Calculated properties

NbMoSi (space group Fmmm) | PBEsol | mean atomic volume 15.1 Å³ per atom